Simulation summary

| crystal | symmetry | system | functional | result |
|---|---|---|---|---|
| monoclinic tungsten diphosphide(100) surface | - | slab thickness = 11.2 Å | PBE | density of electronic states g(E) within roughly 0.2 eV on either side of the Fermi level 0.465 states/eV per atom |
| ordered Sc0.75In0.25N | #221 | In_{Sc}⁰, 32-atom cell, μ_i = μ_i(pure element) | PET-OMat-S+D3(BJ) (machine-learned potential) | defect formation enthalpy ΔH_f 4.51 eV |
| PtHfSi | #62 | V_{Hf}⁰, 24-atom cell, μ_i = μ_i(pure element) | PBEsol | defect formation enthalpy ΔH_f 3.73 eV |
| ordered HgSe0.25S0.75 | #215 | - | AM05 | formation energy per atom -0.25 eV atom⁻¹ |